DFT results

Task: estimate the ωB97X-D3(BJ) result for gaseous Cr(CO)5(SMe2)⁺ (doublet, cation of: pentacarbonyl(dimethyl sulfide)chromium).
Answer: shortest Cr–C bond length (central atom to ligand) 1.933 angstrom, maximum Cr–C distance (central atom to ligand) 2.018 angstrom, r(Cr-S) 2.373 angstrom, minimum C-Cr-C angle 90 deg, largest C–Cr–C bond angle 179 deg and C-Cr-S bond angle (min.) 89 deg